Calculated properties

formula, space group, method, mean nearest-neighbour (NN) distance of silicon for a coordination number of 10 [angstrom], mean nearest-neighbour (NN) distance of germanium for a coordination number of 10 [angstrom]
MoVSiGe₃, "Cm, monoclinic", r2SCAN, 2.653, 2.688
W₃Si₂Ge₄, "C2, monoclinic", r2SCAN, 2.681, 2.691